According to HSE06 + spin-orbit coupling, the strontium bismuth oxide Sr₄Bi₂O (P2₁/m) has a undoped conductivity over relaxation time (best conducting, 300 K) of 0.042 ×10¹⁸ per Ω m s, a undoped conductivity over relaxation time (best conducting, 600 K) of 0.44 ×10¹⁸ per Ω m s, a undoped conductivity over relaxation time (best conducting, 900 K) of 1.3 ×10¹⁸ per Ω m s, a undoped conductivity over relaxation time (second, 300 K) of 0.038 ×10¹⁸ per Ω m s, a undoped conductivity over relaxation time (second, 600 K) of 0.40 ×10¹⁸ per Ω m s and a undoped conductivity over relaxation time (second, 900 K) of 1.1 ×10¹⁸ per Ω m s. At the r²SCAN level, Mg₂SiO₄ (Cmc2₁) (at 300 K) shows a median free path (heat carriers) of 19 nm, a median speed (heat carriers) of 5.4 km/s and a median lifetime (heat carriers) of 3.2 ps. At the r²SCAN level, the calcium gold fluoride CaAu₂F₈ (I422) (at 300 K) shows a frequency below which heat is carried (50%) of 37 cm-1 and a frequency below which heat is carried (90%) of 117 cm-1. At the r²SCAN level, SnGeMoO₆ (P4₂nm) (at 600 K) shows a cubic forces at classical thermal displacements percent of harmonic of 19, a four phonon percent of heat carrying phonons scattering of 5 and a tunnelling percent of conductivity of 18. At the r²SCAN level, langasite-type La₃Ga₅ZrO₁₄ shows a refractive indices for light polarised (across c) of 1.957 and a refractive indices for light polarised (along c) of 1.983. At the r2SCAN+U and HSE06 level, Sr₃Cr(BO₃)₃ (R3̄) shows a highest polar longitudinal frequency of 1346 cm-1. At the r²SCAN level, the cerium chromium sulfide CeCrS₃ (Pnma) (at 600 K) shows a median speed (heat carriers along the best direction) of 1.9 km/s and a median lifetime (heat carriers along the best direction) of 2.9 ps. At the r2SCAN+rVV10 and r2SCAN level, Zn₂P₂S₆ (C2/m) shows a strongest Raman line of 386 cm-1, a strongest Raman line percent of area of 39, a strongest Raman line efficiency of 1700 ×10⁻⁹ per cm per sr, a total Raman efficiency of 4200 ×10⁻⁹ per cm per sr and a mean electronic permittivity of 6.04. At the r²SCAN level, ZnS (P63mc) (remark: signs depend on the cell's orientation) shows a second-harmonic coefficient (d33) of 11.5 pm/V and a second-harmonic coefficient (d31) of -5.55 pm/V. According to r²SCAN, the manganese gallium sulfide MnGa₂S₄ (P4̄2m) (at 300 K) has a frequency below which heat is carried in 100 nm grains (50%) of 68 cm-1 and a frequency below which heat is carried in 100 nm grains (90%) of 122 cm-1. According to r2SCAN+U, spinel MnIn₂O₄ has a nearest neighbours (Mn–O) of 2.10 Å and a nearest neighbours (In–O) of 2.18 Å. At the r2SCAN+rVV10 level, the gallium telluride GaTe (R3m) (at 300 K) shows a median speed (heat carriers along the worst direction) of 0.86 km/s and a median lifetime (heat carriers along the worst direction) of 88 ps. According to r²SCAN, Y2Mo3O12 (Pba2) has an electron Frohlich coupling of 4.78, an electron polaron binding of 290 meV, an electron polaron mass of 8.7 m_e and a mean longitudinal polar phonon of 57 meV. At the HSE level, SiO₂ (Cm) shows an electronic permittivity of 1.85, a refractive index of 1.36, a birefringence of 0.019, a reflectance below the gap of 0.023 and an electronic polarisability of 2.98 Å³ per formula unit. When SiO2 (phase not stated) is measured, the electronic permittivity is 2.3 (from n squared). When SiO2 (quartz, P3121) is measured, the refractive index is 1.553 (at 589.3 nm, 293 K) and the size of the birefringence is 0.00918 (single crystal, at 550 nm). According to r²SCAN, NdNi2Al3 (P6/mmm) has a rms displacement at 298 K (Nd, c) of 0.069 Å, a rms displacement at 298 K (Nd, perpendicular to c) of 0.072 Å, a rms displacement at 298 K (Ni, c) of 0.072 Å, a rms displacement at 298 K (Ni, perpendicular to c) of 0.101 Å, a rms displacement at 298 K (Al, c) of 0.081 Å and a rms displacement at 298 K (Al, perpendicular to c) of 0.075 Å. According to HSE06 + spin-orbit coupling, free carriers (electrons) in CuAlSiSe₄ (I4̄) has a Seebeck coefficient at 900 K (doping 1e+18 per cm³) of -697 μV/K, a Seebeck coefficient at 900 K (doping 1e+19 per cm³) of -499 μV/K, a Seebeck coefficient at 900 K (doping 1e+20 per cm³) of -305 μV/K and a Seebeck coefficient at 900 K (doping 1e+21 per cm³) of -140 μV/K.